First-principles data

When a Ga atom (neighbours O at 1.80, 1.86 and 1.98 Å; H at 1.55 Å; nearest metal Zn at 2.77 Å; 1.55 Å from the defect) at an O vacancy holding one H (charge -1; as H on metal; the missing O was bonded to 2 Ga and 1 Zn; nearest metals Ga at 1.6 Å, Zn at 1.6 Å, Ga at 1.9 Å, Zn at 3.6 Å and Ga at 3.8 Å) in non-crystalline InGaZnO4 is calculated with HSE06 ΔSCF on r2SCAN geometries (remark: not checked against measurements; a learned potential made the glass; metals trap two of the electrons, and in HSE06 such forms are almost never as stable as charge +1; includes a lasting rearrangement of the glass; without the cell's charged background, about 0.2 eV higher per unit of positive charge), the Ga 2p XPS binding energy shift vs. the mean over Ga atoms in the defect-free film is -0.31 eV.